Calculated properties

bare Ta(110), surface Ta atom (bonded to H and 10 Ta; level with the adsorbate-free surface's top heavy atom; one of 2 alike) beside reacted SiHMe3 (split into C3H9Si (on Ta) and H (on Ta)), coverage 0.81 per nm² by r²SCAN ΔSCF on r²SCAN+rVV10 geometries (remark: its lab check passed, but had no case like this; other products may be lower) → core-level Ta 4f7/2 binding energy (from the Fermi level, calibrated to one measured line) 21.94 eV, core-level Ta 4f7/2 binding-energy shift (relative to the substrate's own line) 0.38 eV, initial-state part of the Ta 4f7/2 shift (relative to the substrate's own line) 0.47 eV, final-state (screening) part of the Ta 4f7/2 shift (relative to the substrate's own line) -0.09 eV
bare α-Al2O3(0001), Ta atom (bonded to 4 N, and to O of the surface) of intact adsorbed Ta(NtBu)(NEt2)3, coverage 0.73 per nm² by HSE06 ΔSCF on r²SCAN+rVV10 geometries (remark: its lab check passed, but had no case like this; partly dissociated, with a bond stretched by over 18%; its calibration, in a metal, may not carry over; less sure for a transition metal in a compound) → core-level Ta 4f7/2 binding energy (from the vacuum level of the adsorbate-free surface, calibrated to one measured line) 29.96 eV
distorted, bare (100) slab of cubic TaN, surface Ta atom (bonded to 5 N, and to 2 C of the adsorbate; 0.7 Å below the adsorbate-free surface's top heavy atom) beside intact adsorbed CoCp2, surface concentration Γ = 0.65 nm⁻² by r²SCAN ΔSCF on r²SCAN+rVV10 geometries (remark: its lab check passed, but had no case like this; the thin slab distorts; the surface is metastable, as it has a lower form; partly dissociated, with a bond stretched by over 18%; the slab is probably too thin, so it may be 0.4 eV off; its calibration, in a metal, may not carry over) → core-level Ta 4f7/2 binding energy (from the Fermi level, calibrated to one measured line) 23.94 eV
OH/H-terminated Si(100)-(2×1) (one of each per dimer, all OH on the same side of the dimer row), Ta atom (bonded to 5 F, and to O of the surface) of intact adsorbed TaF5, surface concentration Γ = 0.85 nm⁻² by PBEsol ΔSCF on r²SCAN+rVV10 geometries (remark: its lab check passed, but had no case like this; the surface is metastable, as it has a lower form; its calibration, in a metal, may not carry over; less sure, as electrons probably drifted into a level that the hole pulls down; less sure for a transition metal in a compound) → core-level Ta 4f7/2 binding energy (from the vacuum level of the adsorbate-free surface, calibrated to one measured line) 31.55 eV
bare Pt(111), Ta atom (in Cl4Ta; bonded to 4 Cl, and to 3 Pt of the surface) of the adsorbed product of the step TaCl5 → TaCl4* + Cl*, coverage 0.94 per nm² by PBEsol ΔSCF on r²SCAN+rVV10 geometries (remark: its lab check passed, but had no case like this; the program warned about the relaxation's electronic state; its calibration, in a metal, may not carry over; the product may have lower forms; less sure for a transition metal in a compound) → core-level Ta 4f7/2 binding energy (from the Fermi level, calibrated to one measured line) 24.40 eV
fluorinated monoclinic HfO2(-111), with 18.3 F per nm², Ta atom (bonded to 5 N) of intact adsorbed Ta(NMe2)5, coverage 0.76 per nm² by HSE06 ΔSCF on r²SCAN+rVV10 geometries (remark: its lab check passed, but had no case like this; the surface is metastable, as it has a lower form; its calibration, in a metal, may not carry over; a bond of the surface opens; less sure for a transition metal in a compound) → core-level Ta 4f7/2 binding energy (from the vacuum level of the adsorbate-free surface, calibrated to one measured line) 32.90 eV
clean (101̄0)-oriented AlN surface, Ta atom (bonded to 5 Cl, and to 2 N of the surface) of intact adsorbed TaCl5, surface concentration Γ = 1.08 nm⁻² by HSE06 ΔSCF on r²SCAN+rVV10 geometries (remark: its lab check passed, but had no case like this; partly dissociated, with a bond stretched by over 18%; its calibration, in a metal, may not carry over; at best metastable, as a reacted form is lower; less sure, as electrons probably drifted into a level that the hole pulls down; less sure for a transition metal in a compound) → core-level Ta 4f7/2 binding energy (from the vacuum level of the adsorbate-free surface, calibrated to one measured line) 31.41 eV